Simulation summary

Within r²SCAN, cubic Al₂NiCo (No. 225) (at the lattice parameters of NiAgAl₂) is found to have a DOS within ~0.2 eV of E_F of 0.259 states/eV per atom, an average v_F of 7.967 10⁵ m/s, a spin polarisation of the electronic states near the Fermi level of 18.82 % and a highest spin moment of any atom of 1.366 μ_B. Cu2SrSnSe4 (I-42m) (at 4 GPa) was studied in HSE, where its calculated energy gap equals 0.70 eV. cubic Cu₇Nb (No. 225) ((001) biaxial strain, ε = -1.6%) was studied in GGA-PBEsol, where its spin polarisation of the electronic states near the Fermi level equals 21.64 %. Within GGA-PBEsol, orthorhombic Bi₃PbO₇ (No. 20) is found to have an atomic volume of 15.1 Å³/atom. Within r²SCAN, AlB2-type vanadium diboride (No. 191) (-2.4% biaxial (0001) strain at constant perpendicular cell length) is found to have a DOS within ~0.2 eV of E_F of 0.372 states/eV per atom, an average v_F of 5.253 10⁵ m/s, a total energy per atom referenced to zero strain of 24.96 meV atom⁻¹ and a mean biaxial stress (tension positive) of -22.44 GPa. Within DFT-LDA, BaYCo2O5 (P4/mmm) (no spin) is found to have a DOS within ~0.2 eV of E_F of 1.078 states/eV per atom. Within r²SCAN, rhombohedral Hg₂Pb₃Se₅ (No. 166) is found to have a calculated energy gap of 0.00 eV. monoclinic CH₃Br (No. 14) was studied in HSEsol, where its average electron effective mass equals 1.34 m_e.